Computed values

Q: What does RPBE//rev-vdW-DF2 give for an adlayer of atomic I on Pt(111) (1.29 nm² cell)?
A: The average formation energy per adsorbate at a coverage of 0.8 nm⁻², relative to gas-phase I2 is -1.18 eV, the average formation energy per adsorbate at a coverage of 1.6 nm⁻², relative to gas-phase I2 is -1.13 eV, the average formation energy per adsorbate at a coverage of 2.3 nm⁻², relative to gas-phase I2 is -1.08 eV, the average formation energy per adsorbate at a coverage of 3.1 nm⁻², relative to gas-phase I2 is -1.03 eV, the average formation energy per adsorbate at a coverage of 3.9 nm⁻², relative to gas-phase I2 is -0.95 eV and the average formation energy per adsorbate at a coverage of 4.7 nm⁻², relative to gas-phase I2 is -0.88 eV.

Task: estimate the HSE06 result for $\mathrm{Mn_{i}}$ in zincblende SiGe (space group F$\bar{4}$3m) (an ordered alloy, in its lowest form at each charge) (remark: not checked against measurements).
Answer: isotropic elastic dipole in charge state +2 with the Fermi level at the VBM (positive for lattice expansion) 7.4 eV

Task: estimate the r²SCAN-D4//PBE0-D3(BJ) result for the gas-phase reaction ZnCl(NiPr2) → ZnCl(NHiPr) + propene (remark: not checked against measurements).
Answer: one-step enthalpic barrier at 298 K 250.8 kJ mol⁻¹

Task: estimate the r2SCAN result for an N dangling bond (backed by two Si and one Ga) with added H near the interface of Si3N4 on the polar faces of GaN (1.4 Å into the amorphous Si3N4 from interface 1, the Ga face, (0001), of GaN against Si3N4) (remark: one site in one model; this method missed its lab check).
Answer: nitrogen-hydrogen bond length, charge state 0 1.047 angstrom, nitrogen–hydrogen harmonic stretching wavenumber, charge state 0 2939 1/cm, anharmonic N–H stretching frequency, charge state 0 2607 1/cm, harmonic N-D bond-stretching wavenumber, charge state q = 0 2147 1/cm and N-D local vibrational mode (LVM) frequency with anharmonic correction, charge state 0 1975 1/cm

Task: estimate the transition-state theory on rev-vdW-DF2//r²SCAN+rVV10 (no better than guessing on published processes) result for the initial uptake of Mo(C6H6)2 after the inhibitor (dimethylamino)trimethylsilane (100 Pa; a full layer wherever it stays) on bare Mo(110) versus amorphous SiO2 with 4.1 OH per nm² (precursor at 10 Pa) (remark: this method missed its lab check on sticking probabilities; first steps on ideal surfaces, not a film's selectivity; one patch of a glass that a learned potential made; the limits are for a further step that takes 1 s or no time; the slab has a lower form; this approach missed its lab check on selectivity; uptake on Mo(110) is rough; uptake on SiO2 is rough).
Answer: lower bound on the base-10 logarithm of the uptake rate on Mo(110) relative to SiO$_2$ at 150 °C 30.2, lower bound on the base-10 logarithm of the uptake rate on Mo(110) relative to SiO$_2$ at 250 °C 24.3, upper bound on log10 of the uptake-rate ratio, Mo(110) to SiO$_2$, at 150 °C 31.4 and upper bound on log10 of the uptake-rate ratio, Mo(110) to SiO$_2$, at 250 °C 27.9

Q: What does ωB97M-V/SMD//B3LYP-D4 give for the 1st TS for Si-Ge cleavage with OH⁻(aq) as the etching species and the Si(GeH$_3$)F$_2$-GeH$_3$ cluster standing in for SiGe (3 further explicit waters, etchant at 1 mol/L, associative path; at this point: Si-O forms and 2 H transfers)?
A: The Si(central)–Ge(leaving) Wiberg index is 0.94, the intrinsic atomic orbital (IAO) charge on the Si center is 1.21 e, the intrinsic atomic orbital (IAO) charge of the departing germanium is 0.19 e and the forming-bond Si–O Wiberg index is 0.12.

Q: What does ωB97M-V without VV10//ωB97X-D3(BJ) give for gaseous AlH2(OEt) (name: ethoxodihydridoaluminium) (remark: not checked against measurements)?
A: The orientationally averaged static electronic polarizability is 8.65 Å3.

Q: What does r²SCAN+rVV10 give for a free-standing (100) film of 8 cation layers cut from polar orthorhombic (Pca21) Hf0.5Zr0.5O2 (polar axis c, Hf and Zr in alternate planes, bare) (remark: not checked against measurements)?
A: The surface stress component parallel to the 5.04 Å lattice vector (positive = tensile) is 1.15 N/m, the surface stress τ transverse to the 5.04 Å unit-cell edge (τ > 0 tensile) is 0.97 N/m and the absolute off-diagonal component of the surface stress tensor, with one axis along the 5.04 Å cell edge is 5.64 N/m.

Task: estimate the TASK on r²SCAN geometries result for ZnO (space group P6_3mc) doped with 8.8×10²⁰ cm⁻³ of Sb replacing 2.08% of the Zn atoms (periodic array of neutral dopants, at the undoped r2SCAN lattice, site symmetry 3m, no spin-orbit coupling) (remark: not checked against measurements; another form is close in energy, and other methods may prefer it).
Answer: Fermi level relative to the conduction band minimum 0.774 eV

Task: estimate the scalar-relativistic LDA result for the Ti–Ni pair (neutral atoms, isolated) (lowest electronic state found, relative to the separate atoms) (remark: not checked against measurements).
Answer: interatomic potential at 1.8 Å -4.393 eV

Q: What does r2SCAN give for a freestanding 0.21-nm-thick (100)-oriented thin film of Cu$_3$Al (space group Pmmn) (with the a axis shorter than b, 1 atomic layer, 300 K, current along [010]) (remark: not checked against measurements)?
A: The ballistic Landauer conductance per unit width at μ − E$_F$ = -0.2 eV is 3.98 G₀/nm, the ballistic Landauer conductance per unit width at μ − E$_F$ = -0.1 eV is 3.85 G₀/nm, the ballistic Landauer conductance per unit width at μ − E$_F$ = +0.1 eV is 3.53 G₀/nm and the ballistic Landauer conductance per unit width at μ − E$_F$ = +0.2 eV is 3.37 G₀/nm.

Task: estimate the r²SCAN+rVV10 result for the reaction Hf-O + NH3 → Hf-NH2 + H-O of one molecule with one Hf-O bond in amorphous HfSiO$_4$ network (mean over 3 typical bonds) (remark: this method missed its lab check on reaction energies; a learned potential made the glass; the search is unsure in glasses with a metal; at some sites the attacked bond doesn't fully break).
Answer: ΔE$_{rxn}$ (vs. free molecule + empty glass, negative = favourable) 0.76 eV

Q: What does RPBE give for a pseudomorphic Ir film on Pt(100) (remark: the same calculation in r2SCAN+rVV10 missed its lab check on wetting)?
A: The energy change per atom on transferring metal from its unstrained bulk to monolayer 1 (negative when it wets) is 0.72 eV, the formation energy per atom of monolayer 2 relative to the unstrained bulk metal is -0.14 eV, the formation energy per atom of monolayer 3 relative to the unstrained bulk metal is 0.05 eV, the change in surface energy on adding the first monolayer, relative to the bulk metal is 1.44 J/m^2, the binding energy per atom of the first monolayer relative to free atoms (positive = bound) is 5.81 eV and the subsurface burial energy of the first monolayer, per atom (negative if burial is favored) is -0.59 eV.

Task: estimate the transition-state theory with Eckart tunneling on r²SCAN-D4//ωB97X-D3(BJ) result for the gas-phase insertion SiH(N(CH3)2)3 + SiH2 → CH3N(CH3)Si(N(CH3)2)(SiH3)N(CH3)CH3 (remark: the same calculation in ωB97M-V missed its lab check on rates; in ωB97M-V at 300 °C it's limited by collisions, so only an upper bound; overstated, as the saddle lies below the reactants; may be far slower at low pressure).
Answer: log10 k$_{HPL}$ at 100 °C (k in cm³/molecule/s) -9.4, log10 k$_{HPL}$ at 200 °C (k in cm³/molecule/s) -9.3, log10 k$_{HPL}$ at 300 °C (k in cm³/molecule/s) -9.3 and log10 k$_{HPL}$ at 400 °C (k in cm³/molecule/s) -9.2

Task: estimate the ωB97M-V//ωB97X-D3(BJ) result for the I⁻ + Mn(CO)3 dissociation channel of isolated MnI(CO)3⁻ (remark: not checked against measurements; the double hybrid and the other functionals disagree).
Answer: ΔE$_{diss}$(0 K) 1.99 eV

Q: What does r²SCAN+rVV10 give for the reaction O-H* + MoO2Cl2 → O-MoO2Cl* + HCl at a full inhibitor layer of iodoethane (bound by EtI + H* → C2H5* + HI; 4.5 per nm²) on OH-terminated amorphous Al$_2$O$_3$ (7.2 OH nm⁻²) (1.11 nm² cell) (remark: not checked against measurements; one patch of a glass that a learned potential made; the separated products may be too high; the slab has a lower form)?
A: The reaction energy from the separated reactants to the separated products is -0.45 eV.